alpha-cristobalite germanium oxide (P4₁2₁2, no. 92), (001) face, t_film = 7.3 Å; PBE; surface energy σ 1.4 J m-2
TiSnS₄ (P3̄m1, no. 164), neutral hydrogen in an interstitial position (Hᵢ), -1.2% biaxial (0001) strain, 24-atom supercell, elemental reference states; SevenNet-l3i5+D3(BJ) (machine-learned potential); ΔE_f 0.2 eV
In (I4/mmm), (001) surface, 13.6 Å film; r2SCAN; mean nearest-neighbour (NN) spacing 3.296 angstrom; z_max − z_min of the slab's atomic positions 11.46 angstrom
TiGe2O6 (C2), (001) surface, 17.3 Å film; HSE06; electron affinity χ 3.6 eV
germanium(IV) sulfide (GeS₂) (P4₂/nmc, no. 137), free-standing 2D crystal, 4 ML; LDA; cleaving energy 0.3 J m-2
molybdenum mononitride (MoN) (P6₃/mmc, no. 194); AM05; N(E) within ~0.2 eV of E_F 0.399 states/eV per atom
CdZnW₂O₈ (P2, no. 3), vanadium atom occupying a tungsten lattice site (6-fold site), 1/4 substitution; PBEsol (remark: doubtful: the moment doesn't fit the electron count, so bands are partly filled on this k-mesh); net spin magnetization integrated over the cell 0.811 μB; largest single-site spin moment (m_max) 0.071 μB
TiNb (I4₁/amd, no. 141), (110) face, t_film = 4.6 Å; PBEsol; mean nearest-neighbour (NN) spacing 2.594 angstrom; z_max − z_min of the slab's atomic positions 2.093 angstrom; shortest interatomic contact 2.582 angstrom
L21 Co₂FeGe, (110) face, t_film = 8.0 Å; revPBE; net magnetic moment μ 1.3 Bohr magnetons per atom
CoPt (Pmma, no. 51), (001) face, t_film = 4.6 Å; MACE-MPA-0 (machine-learned potential); surface energy σ 1.7 J m-2
rock-salt lithium hydride, (110) face, t_film = 5.6 Å; HSE06; E_vac − E_VBM 5.1 eV
sinoite (disilicon dinitride oxide), (010) face, t_film = 11.0 Å; HSE06@PBE; calculated minimum direct energy gap 4.780 eV
W₂MoGe₂Si₄ (Fmm2, no. 42), (100) face, t_film = 6.9 Å; rev-vdW-DF2; workfunction 4.6 eV
GaAl₅N₆ (P31m, no. 157); PBE; unit-cell parameter a 5.442 angstrom; length of lattice vector c 5.061 angstrom
BaSrCoNiO₅ (Pmmm, no. 47); TPSS; net magnetic moment μ 0.5 Bohr magnetons per atom
hafnium titanate (HfTiO₄) (Pmn2₁, no. 31), (100) face, t_film = 7.8 Å; PBEsol+U; E_vac − E_VBM 7.3 eV